{"formula": "gaseous SnH(OH)2", "case": "name: hydridodihydroxotin", "xc": "ωB97X-D3(BJ)", "Sn Hirshfeld charge [e]": 0.52, "net Hirshfeld charge on the single-atom hydrogen ligand of the central tin [e]": -0.06, "lowest Hirshfeld group charge among the hydroxyl ligands [e]": -0.24, "maximum OH ligand charge (Hirshfeld) [e]": -0.22, "Hirshfeld N_α − N_β for the Sn atom": 0.64, "net Hirshfeld spin population at the lone H ligand of the central Sn": 0.16}
{"formula": "gaseous SnCl2(NCMe)⁻", "case": "doublet, in loosely held pieces, anion of: (acetonitrile)dichlorotin", "xc": "ωB97X-D3(BJ)", "Sn Hirshfeld charge [e]": -0.10, "Hirshfeld (stockholder) charge of each Cl atom [e]": -0.39, "Hirshfeld N_α − N_β for the Sn atom": 0.86, "Hirshfeld spin on each Cl": 0.05}
{"formula": "gaseous SnH2(tBu)", "case": "name: (tert-butyl)dihydridotin", "xc": "ωB97X-D3(BJ)", "Sn Hirshfeld charge [e]": 0.26, "Hirshfeld charge of each terminal hydrogen attached directly to the central tin [e]": -0.10, "Hirshfeld charge q(tBu) [e]": -0.05, "Hirshfeld N_α − N_β for the Sn atom": 0.76, "Hirshfeld spin density on each terminal H of the central Sn atom": 0.05, "Hirshfeld spin population on the tert-butyl ligand": 0.13}
{"formula": "gaseous Sn(tBu)", "case": "name: (tert-butyl)tin", "xc": "ωB97X-D3(BJ)", "Sn Hirshfeld charge [e]": 0.15, "Hirshfeld charge q(tBu) [e]": -0.15, "Hirshfeld N_α − N_β for the Sn atom": 0.91, "Hirshfeld spin population on the tert-butyl ligand": 0.09}
{"formula": "gaseous SnH2(NH3)⁻", "case": "doublet, in loosely held pieces, anion of: amminedihydridotin", "xc": "ωB97X-D3(BJ)", "Sn Hirshfeld charge [e]": -0.53, "Hirshfeld N_α − N_β for the Sn atom": 0.93}
{"formula": "gaseous SnCl3(NSi2H6)⁻", "case": "doublet, anion of: trichloro(disilylamido)tin", "xc": "ωB97X-D3(BJ)", "Sn Hirshfeld charge [e]": 0.41, "lowest Hirshfeld partial charge on any Cl atom [e]": -0.33, "Hirshfeld charge of the most positive chlorine atom [e]": -0.29, "Hirshfeld charge on the disilylamido ligand [e]": -0.48, "Hirshfeld N_α − N_β for the Sn atom": 0.47, "minimum Cl atomic spin population (Hirshfeld)": 0.09}
{"formula": "gaseous SnF3(NH2)", "case": "name: amidotrifluorotin", "xc": "ωB97X-D3(BJ)", "Sn Hirshfeld charge [e]": 0.88, "Hirshfeld (stockholder) charge of each F atom [e]": -0.28, "stockholder (Hirshfeld) charge on the amido ligand [e]": -0.06}
{"formula": "gaseous SnH2Br2", "case": "name: dibromodihydridotin", "xc": "ωB97X-D3(BJ)", "Sn Hirshfeld charge [e]": 0.45, "Hirshfeld (stockholder) charge of each H atom [e]": -0.06, "Hirshfeld (stockholder) charge of each Br atom [e]": -0.17}
{"formula": "gaseous Sn(NHMe)4⁺", "case": "doublet, cation of: tetrakis(methylamido)tin", "xc": "ωB97X-D3(BJ)", "Sn Hirshfeld charge [e]": 0.75, "least positive Hirshfeld charge on one methylamido ligand [e]": -0.05, "most positive Hirshfeld charge on one methylamido ligand [e]": 0.40, "Hirshfeld N_α − N_β for the Sn atom": 0.03, "lowest Hirshfeld spin population on one methylamido ligand": 0.00, "highest Hirshfeld spin population on one methylamido ligand": 0.95}
{"formula": "gaseous Sn(acac)2⁺", "case": "doublet, cation of: bis(acetylacetonato)tin", "xc": "ωB97X-D3(BJ)", "Sn Hirshfeld charge [e]": 0.74, "Hirshfeld charge on each acetylacetonato ligand [e]": 0.13, "Hirshfeld N_α − N_β for the Sn atom": 0.63, "Hirshfeld spin population on each acetylacetonato ligand": 0.18}
{"formula": "gaseous Sn(OMe)4⁺", "case": "doublet, cation of: tetramethoxotin", "xc": "ωB97X-D3(BJ)", "Sn Hirshfeld charge [e]": 0.90, "least positive Hirshfeld partial charge on a methoxide ligand [e]": -0.09, "maximum methoxo ligand charge (Hirshfeld) [e]": 0.36, "Hirshfeld N_α − N_β for the Sn atom": 0.01, "minimum spin population on one MeO ligand (Hirshfeld)": 0.01, "highest single-ligand methoxide spin population (Hirshfeld analysis)": 0.97}
{"formula": "gaseous SnCl2(OH)⁻", "case": "singlet, anion of: dichloro(hydroxo)tin", "xc": "ωB97X-D3(BJ)", "Sn Hirshfeld charge [e]": 0.18, "Hirshfeld (stockholder) charge of each Cl atom [e]": -0.42, "q_Hirshfeld(OH) [e]": -0.34}
{"formula": "gaseous SnCp(OH)", "case": "name: (cyclopentadienyl)(hydroxo)tin", "xc": "ωB97X-D3(BJ)", "Sn Hirshfeld charge [e]": 0.41, "net Hirshfeld charge on the C₅H₅ ligand [e]": -0.13, "q_Hirshfeld(OH) [e]": -0.29}
{"formula": "gaseous SnH(NH2)3", "case": "name: triamidohydridotin", "xc": "ωB97X-D3(BJ)", "Sn Hirshfeld charge [e]": 0.61, "net Hirshfeld charge on the single-atom hydrogen ligand of the central tin [e]": -0.09, "Hirshfeld charge on each NH2 ligand [e]": -0.18}
{"formula": "gaseous Sn(O)H", "case": "name: hydridooxotin", "xc": "ωB97X-D3(BJ)", "Sn Hirshfeld charge [e]": 0.41, "O Hirshfeld charge [e]": -0.31, "H Hirshfeld charge [e]": -0.10, "Hirshfeld N_α − N_β for the Sn atom": 0.06, "Hirshfeld N_α − N_β for the O atom": 0.84, "Hirshfeld N_α − N_β for the H atom": 0.10}
{"formula": "gaseous SnH2Et2", "case": "name: diethyldihydridotin", "xc": "ωB97X-D3(BJ)", "Sn Hirshfeld charge [e]": 0.40, "Hirshfeld charge of each terminal hydrogen attached directly to the central tin [e]": -0.10, "sum of Hirshfeld atomic charges within each ethyl group [e]": -0.10}